Computed values

CdHg4SeTe4 (Imm2) was studied in TM (remark: doubtful: it includes the strain energy of another functional's geometry), where its formation energy equals -0.12 eV per atom.
ordered In$_{0.5}$Ga$_{1.5}$Te$_5$ (Cm, No. 8) was studied in r2SCAN+D3(BJ), where its formation energy equals -0.28 eV per atom.